DFT results

With r2SCAN, we obtain for CoAuSe2 (R-3m) an ε1 at 633 nm of 16 and an imaginary part of the dielectric function at 633 nm of 16.